## K<sub>12</sub>Hg<sub>2</sub>AsTe<sub>5</sub> [R-3m, no. 166]
r2SCAN+rVV10 results
G: 6 GPa
Young's modulus E: 17 GPa

## GaAsO<sub>4</sub> (gallium(III) arsenate) [P-42<sub>1</sub>m, no. 113]
r2SCAN+rVV10 results
ΔH<sub>f</sub>: -1.7 eV per atom
experimental value: GaAsO4 (P3121): formation enthalpy -240.6 kcal/mol (298 K)